Calculated properties

| Crystal | Symmetry | Case | Theory | Remark | Result |
|---|---|---|---|---|---|
| Ta_5/α-Al₂O₃(0001) (clean surface) | - | energetically best mounded or standing shape | r²SCAN+rVV10 | - | shortest Ta-Ta distance in the cluster 2.43 angstrom; nearest-neighbor distance to a surface O atom 2.12 angstrom; cluster charge by Bader (QTAIM) partitioning 0.85 e; cluster-projected net spin moment, Hirshfeld scheme 0.8 Bohr magnetons; adhesion energy relative to the free cluster frozen in its supported geometry (positive = bound) 7.60 eV |
| hexagonal AsGa | P6₃mc, #186 | twin-like I3 (T2) stacking fault on (0001) planes | r2SCAN meta-GGA | - | dilatation normal to the fault plane -0.037 angstrom; potential energy offset for electrons across the fault, cation-face side minus anion-face side 0.001 eV |
| bare Ge(100), with buckled dimers (p(2×2)) | - | reaction SiMe3(NMe2) → SiMe3* + NMe2* (dissociative adsorption), 1.28 nm² cell | r²SCAN+rVV10 | - | ΔZPE‡ (transition state minus adsorbed state) -0.02 eV; zero-point vibrational energy (ZPVE) correction to the TS energy, relative to the separated reactants -0.02 eV; zero-point energy correction to the adsorption energy before reaction 0.01 eV; ZPE contribution to the overall reaction energy, from the separated reactants to the product 0.00 eV |
| a-HfO₂ slab with 6.7 surface OH per nm² | - | reaction Ru(dmpd)2 → Ru(dmpd)* + dmpd* (Ru(dmpd)2 = bis(2,4-dimethylpentadienyl)ruthenium), lateral cell area 1.19 nm², under 10 Pa of gas | transition-state theory on optB88-vdW//r²SCAN+rVV10 | r2SCAN+rVV10 missed its lab check on sticking probabilities; a lower path may exist; crowded by its periodic images; one patch of a glass that a learned potential made; other bonds change too; the product can fall back, so it assumes a further step that takes 1 s; the saddle may be that of another motion; with estimated vibrations | lg(r_net / s⁻¹) per site, competing pathways excluded, T = 150 °C -30.1; lg(r_net / s⁻¹) per site, competing pathways excluded, T = 250 °C -24.6; lg(r_net / s⁻¹) per site, competing pathways excluded, T = 350 °C -22.6; lg(r_net / s⁻¹) per site, competing pathways excluded, T = 450 °C -21.4 |
| AlN | - | phosphorus in an interstitial position, chemical potentials referenced to the elemental phases | r²SCAN with HSE06 band edges | a lower state may be missing; not checked against measurements | energy of defect formation with the Fermi level at the gap centre 7.90 eV; stable charge state q at midgap E_F 0.00 e |
| cubic CSi | F4̄3m, #216 | primary C recoil, 20.6 eV PKA bonded to 4 Si, 184-atom supercell, 0 K, recoil along [0.17 -1 0.01], 48° from the direction to a bonded neighbor, impact parameter 0.7 Å relative to the C atom 4.3 Å ahead, single trajectory | r²SCAN molecular dynamics | - | potential energy relative to the perfect crystal at 2.51 fs 2.39 eV; potential energy relative to the perfect crystal at 3.17 fs 3.59 eV; potential energy relative to the perfect crystal at 5.3 fs 7.42 eV; potential energy relative to the perfect crystal at 7.76 fs 9.78 eV; potential energy relative to the perfect crystal at 10.54 fs 10.57 eV; potential energy relative to the perfect crystal at 16.77 fs 13.94 eV |
| CNH₂_ads → NH₂_ads + C_ads on TiSi₂(021) (C49 phase, Si surface termination, Miller indices for a < c < b) | - | - | r²SCAN+rVV10//rev-vdW-DF2 | not checked against measurements | energy change of the surface reaction, each species adsorbed on its own -1.73 eV |
| gaseous Ge(NMe2)2 | - | name: bis(dimethylamido)germanium | r²SCAN-D4//ωB97X-D3(BJ) | not checked against measurements | vertical ionization potential 7.25 eV; adiabatic IE 7.12 eV; adiabatic electron affinity 0.18 eV; VDE (anion) 0.56 eV |
| amorphous Ga2O3 | - | one He atom, at one cell's bottleneck, in a ring of 5 Ga and 5 O atoms, centred 1.43 Å from the nearest atom of the undisturbed glass, closest contact He to O 2.12 Å | r²SCAN+rVV10 | not checked against measurements; a learned potential made the glass; bonds of the glass change | gas permeation barrier, taken as the maximum insertion energy along the easiest path through the glass with respect to the free gas 1.56 eV; migration barrier from the lowest-energy site to the highest saddle point on the most favorable path through the glass 1.56 eV; ZPE correction to the activation energy of permeation 0.07 eV |
| gas-phase dissociation Ti(NMe2)2(OH)⁻ → Ti(NMe2)2⁻ + OH | - | - | ωB97M-V//ωB97X-D3(BJ) | not checked against measurements; a ground state's spin is unsure; spin-contaminated | dissociation energy at 0 K 4.90 eV |
| reaction Ru(acac)3* → Ru(CH3C(O)CHC(CH2)O)(acac)2* + H* on Ru(0001) precovered with 1.3 acac per nm² | - | 1.59 nm² cell, acac: acetylacetonate | rev-vdW-DF2 | this method missed its lab check on clean surfaces' barriers | energy barrier for the surface reaction from the adsorbed initial state 0.08 eV; transition-state destabilisation relative to the clean surface, both energies referenced to the gas (positive = less stable) 0.81 eV |
| gaseous Zn(OH)(dmap) | - | name: (1-dimethylamino-2-propoxo)(hydroxo)zinc | ωB97M-V//ωB97X-D3(BJ) | not checked against measurements; the ion is at best metastable; a dipole-bound anion wouldn't show in this basis | adiabatic electron affinity -0.18 eV |
| amorphous InGaZnO_x (In/Ga/Zn molar ratio 2/1/1) | - | Ga atom (neighbours O at 1.83, 1.85, 1.87 and 1.88 Å; nearest metal In at 2.95 Å), melt-quench model no. 3, without defects | r²SCAN ΔSCF | not checked against measurements; a learned potential made the glass | XPS chemical shift ΔE_b of the Ga 2p level relative to its mean in the defect-free film 0.42 eV |
| β-phase Si₃N₄ (0001) surface functionalized with chlorine at 6.0 atoms/nm² and NH at 6.0 groups/nm² | - | etch step (*N)2(*NH)SiCl + HF(g) + HF(g) → (*N)2(*NH)SiF + HCl(g) + HF(g) (HF replacing Cl, with a second HF as the proton's relay), lateral cell size: 1.50 nm² | transition-state theory on HSE06-D3(BJ)//r²SCAN+rVV10 | r2SCAN+rVV10 missed its lab check on barriers | common logarithm of the rate coefficient in s⁻¹ for crossing the barrier from the adsorbed state at 25 °C -18.9; common logarithm of the rate coefficient in s⁻¹ for crossing the barrier from the adsorbed state at 250 °C -6.5; common logarithm of the rate coefficient in s⁻¹ for crossing the barrier from the adsorbed state at 600 °C 0.1 |
| (Ga, Ta) co-doped monoclinic Hf₀.₅Zr₀.₅O₂ (P21/c) with 6.25% Ga and 6.25% Ta on the cation sites | - | fully relaxed Hf₁₄Zr₁₄Ga₂Ta₂O₆₄ supercell, one special quasi-random structure | r²SCAN+rVV10 | - | effective coordination number of gallium 5.3; mean bond length of gallium atoms 2.003 angstrom; effective coordination number of hafnium 6.7; mean bond length of hafnium atoms 2.124 angstrom; effective coordination number of zirconium 6.6; mean bond length of zirconium atoms 2.132 angstrom |
| gaseous BH3(AsH3) | - | name: (arsine)trihydridoboron | CCSD(T)//ωB97X-D3(BJ) | not checked against measurements | vertical ionization potential 11.20 eV; adiabatic IE 9.56 eV; adiabatic EA (anion relaxes to weakly associated fragments) 0.39 eV; VDE of the anion (dissociated into weakly bound fragments) 2.58 eV |
| gas-phase reaction RuF3 + SiH4 → RuHF2 + SiH3F | - | - | r²SCAN-D4//PBE0-D3(BJ) | not checked against measurements | 298 K reaction enthalpy -147.4 kJ mol⁻¹ |
| gas-phase dissociative ionization e⁻ + Co(acac)3 → Co(acac)2⁺ + acac + 2 e⁻ | - | acac: acetylacetonato | PBE0-D3(BJ)//ωB97X-D3(BJ) | not checked against measurements | thermochemical threshold at 0 K 8.97 eV |
| InGaZnO₄ (amorphous) | - | Zn atom (bonded to 5 O; to 4 O without the defect; 3.74 Å from the defect) at an O vacancy (charge +2; the missing O was bonded to 1 In and 2 Ga; nearest metals Ga at 1.9 Å, Ga at 2.2 Å, In at 2.3 Å, Zn at 2.8 Å and Zn at 2.9 Å) | HSE06 on r²SCAN geometries | such values missed their lab check; a learned potential made the glass | C_Q(⁶⁷Zn) 8.2 MHz |
| reaction NbH3Cp2(g) + 2 SiH3CH3(g) → NbSi2(s) + 2 CpH(g) + 5/2 H2(g) + 2 CH4(g) | - | - | CCSD(T) with measured sublimation enthalpies and rev-vdW-DF2's formation energy of the solid | - | 298 K reaction enthalpy -1.42 eV |
| clean Si(001)-(2×1) surface | - | band of the symmetric N-H stretch of NH2 bonded to Si (one mode per cell) at the reacting site after the step NH3(g) → NH2* + H* (at the two atoms of one dimer (bare Si and bare Si)), slab model with a cell area of 2.4 nm² | rev-vdW-DF2 | the product may have lower forms | harmonic frequency 3407 cm⁻¹ |
| amorphous SiO₂ slab terminated with OH at an areal density of 4.1 nm⁻² | - | etch step (*O)2SiF2 + H(g) → (*O)SiF2• + *OH (H• breaking the Si-O back bond, from the O side; once the site has reacted with 1 HF), site starting with two Si–F bonds (1.57, 1.58 Å) and two Si–O bonds (1.60, 1.61 Å) on one Si, rupture of the 1.61 Å bond, 1.45 nm² per cell | HSE06-D3(BJ)//r²SCAN+rVV10 with a CCSD(T) cluster correction | this method missed its lab check on barriers; a lower path may exist; one patch of a glass that a learned potential made; one site of one small amorphous model; semilocal DFT tends to lower or remove radicals' barriers; the surface is metastable, as it has a lower form | barrier height ΔE‡ above the adsorbed pre-reaction complex 1.77 eV; transition state energy E_TS referenced to the free reactants 1.76 eV; reverse barrier 1.13 eV; overall energy barrier (largest rise from any state to a later one) 1.77 eV |
| 5-layer stack of H-MoTe2 in AbA CaC AbA CaC AbA stacking | - | stacking sequence read from the bottom up, capital letters denote anions | rev-vdW-DF2 with spin-orbit coupling | not checked against measurements | conduction band minimum at 0.63 of the way along Γ–K relative to the top vacuum level -4.177 eV; CBM weight on layer 1 from the bottom 8 %; CBM weight on layer 2 from the bottom 27 %; CBM weight on layer 3 from the bottom 28 %; CBM weight on layer 4 from the bottom 27 %; CBM weight on layer 5 from the bottom 8 % |
| V_O near the a-SiO₂/a-InGaZnO₄ interface | - | 0.8 Å from interface 1 on the amorphous InGaZnO₄ side | HISS | one site in one model; one charge is only metastable; the glass itself may hold the carrier; a lower structure may be missing; the same calculation in HSE06 missed its lab check | E_t − E_v (+2/+1), a-InGaZnO₄ 4.48 eV; E_t − E_v (+2/0), a-InGaZnO₄ 3.87 eV |
| zinc-blende BP | F-43m | W on B's site, charge +1, 2 unpaired electrons, no free-carrier scattering | PBEsol (partly with r²SCAN force constants) + T-matrix and Boltzmann transport | the same calculation in r2SCAN missed its lab check on dopants that give free carriers; leaves out scattering by the defect's spin or reorientation; from a small supercell, whose images affect the defect strongly | κ_lat(300 K) at a defect concentration of 1×10¹⁷ cm⁻³ 488 W/m·K; phonon heat conductivity for 1 × 10¹⁸ defects per cubic centimetre at 300 K 449 W/m·K; lattice thermal conductivity at 300 K for a defect concentration of 1 × 10¹⁹ cm⁻³ 302 W/m·K; lattice contribution to the thermal conductivity at 300 K with 1 × 10²⁰ defects per cm³ 106 W/m·K |
| interstitial H near the interface of Al2O3 on As-terminated In0.5Ga0.5As(001) | - | 9.2 Å into the In0.5Ga0.5As from interface 1, the upper As-terminated (001) face of In0.5Ga0.5As against Al2O3, bonded to 1 As + 1 In at charge +1, bonded to 1 Ga at charge -1 | r2SCAN meta-GGA | one site in one model; its depth differs with its charge; the same calculation in HSE06 missed its lab check | spacing of the (q/q−1) and (q+1/q) charge transition levels, U_eff = ε(q/q−1) − ε(q+1/q), at q = 0 -0.59 eV |
| amorphous InGaZnO_x (In/Ga/Zn molar ratio 1/1/2) | - | O atom (bonded to 1 Ga and 2 Zn; to 1 In, 1 Ga and 2 Zn without the defect; 3.04 Å from the defect) at an O vacancy holding two H (charge +2; as one H on metal and a hydroxyl; the missing O was bonded to 3 In and 1 Zn; nearest metals Zn at 1.9 Å, In at 2.0 Å, In at 2.3 Å, In at 2.9 Å and Zn at 3.7 Å) | r2SCAN meta-GGA | such values missed their lab check; a learned potential made the glass | ¹⁷O quadrupolar coupling constant C_Q 2.90 MHz; EFG asymmetry parameter η 0.73 |
| Ge-S bond breaking by acid hydrolysis (H₃O⁺, aqueous) in the GeH₂(OH)-SGeH₃ cluster model of GeS₂ | - | explicit solvation by 3 extra waters, 1 molar etchant, direct channel, not via an adduct | PBE0-D3(BJ)/SMD//B3LYP-D4 | this method missed its lab check; probably too high, as the hydronium must stay beside the bond | overall free-energy barrier ΔG‡ (25 °C, largest climb from the reactants or any earlier minimum) 96.4 kJ mol⁻¹; log10 of the Eyring rate constant per bond (s⁻¹) at 25 °C and 1 M etchant -4.1 |
| the 180° domain wall on (10-10) in wurtzite Al0.667Zn0.167Ti0.167N | - | the zigzag inversion boundary IDB*, one random arrangement of 216 sites | r²SCAN+rVV10 | - | mean Al bond length in the bulk-like region of a domain 1.895 angstrom; mean Zn bond length in the bulk-like region of a domain 2.028 angstrom; mean Ti bond length in the bulk-like region of a domain 1.927 angstrom; mean bond length of Al at the wall 1.891 angstrom; mean bond length of Zn at the wall 2.021 angstrom; mean bond length of Ti at the wall 1.938 angstrom |
| InGaZnO₄ in the R3m structure with 25% Si occupancy of the In positions (dopant density 3.1×10²¹ cm⁻³) | - | Ga and Zn ordered into separate layers, periodic impurities in the neutral charge state, lattice vectors from r2SCAN before doping, SOC off | TASK on r²SCAN geometries | not checked against measurements | doping-induced valence band edge shift (aligned at the host cores) 0.081 eV; spectral weight retained by the valence band edge 93 %; Si character of the VBM 0.0 %; change in CBM energy due to doping, with the host atom cores as reference -0.289 eV; remaining spectral weight at the bottom of the conduction band 94 %; projection of the CBM state onto Si 3.4 % |
| pristine TiN(100) | - | reaction [C2H5O]* + Mo(PhEt)2 → [C2H5O]Mo(PhEt)* + PhEt (Mo(PhEt)2 = bis(ethylbenzene)molybdenum) at a full inhibitor layer of ethanol (bound by EtOH → C2H5O* + ½ H2; 6.7 per nm²), 1.78 nm² periodic slab model | r²SCAN+rVV10 | not checked against measurements; from a constrained structure, not a true saddle | ΔE_TS (vs. separated reactants) 2.71 eV |
| the reactant complex of the gas-phase abstraction Ir(acac)(cod) + H → Ir(cyclo[CH2CH2CHCHCH2CHCHCH])(acac) + H2 | - | doublet; acac: acetylacetonate, cod: 1,5-cyclooctadiene | ωB97M-V//ωB97X-D3(BJ) | not checked against measurements | relative enthalpy at 298 K (vs. separated reactants) -130.1 kJ mol⁻¹ |